Calculated properties

Calculations on the reaction OH* + Si(OH)(OtBu)3 → C12H27O4Si* + H2O (Si(OH)(OtBu)3 = tris(tert-butoxy)(hydroxy)silane) on a-SiO2 (4.1 OH/nm²) (1.45 nm² cell, gas at 10 Pa) with transition-state theory on HSE06-D3(BJ)//r2SCAN+rVV10 (remark: r2SCAN+rVV10 missed its lab check on sticking probabilities; one patch of a glass that a learned potential made; the slab has a lower form; with estimated vibrations) yield an activation energy of the reaction from the adsorbed state, from the local Arrhenius slope at 250 °C of 1.50 eV, a log k (base 10, k in s⁻¹) for the surface reaction from the adsorbed state at 250 °C of -1.8, a log10(k_−1/s⁻¹) for the reverse step at 250 °C of -1.8 and a log10 of the reaction probability at 250 °C of -6.7. Calculations on the reaction N-H* + Hf(NMe2)4 → N-Hf(NMe2)3* + HNMe2 (Hf(NMe2)4 = tetrakis(dimethylamido)hafnium) at a full inhibitor layer of 1,2,4-triazole (bound by triazole + NH2* → C2H2N3* + NH3; 3.4 per nm²), less one molecule per cell, on amorphous Si3N4 with surface densities of 4.3 NH2 and 4.3 NH per nm² (1.16 nm² cell, gas at 10 Pa) with transition-state theory on HSE06-D3(BJ)//r2SCAN+rVV10 (remark: not checked against measurements; its edge-sharing tetrahedra may be unusually reactive; one patch of a glass that a learned potential made; the slab has a lower form; with estimated vibrations) yield an activation energy of the reaction from the adsorbed state, from the local Arrhenius slope at 250 °C of 1.07 eV, a log k (base 10, k in s⁻¹) for the surface reaction from the adsorbed state at 250 °C of 2.8, a log10(k_−1/s⁻¹) for the reverse step at 250 °C of 13.0 and a log10 of the reaction probability at 250 °C of -9.1.